Rh4As4TeSe3 (R3, No. 146) by PBEsol → E_form -0.6 eV atom⁻¹
ZrAuGaSn (Pmmm), neutral Ga-on-Au antisite, 32-atom cell, from the pure elements by HSE06 (remark: doubtful: it includes the strain energy of another functional's geometry) → formation enthalpy 0.3 eV
V5S8 (C2/m, No. 12), In substitutional on vanadium (site 3 of 3), 1/10 substitution by HSE06 (remark: doubtful: it includes the strain energy of another functional's geometry) → substitution energy E_sub 0.5 eV
CaTi2O4 (Cmcm), Hf substituting for Ca, 1 in 6 by LDA → DOS near E_F (about ±0.4 eV) 0.480 states/eV per atom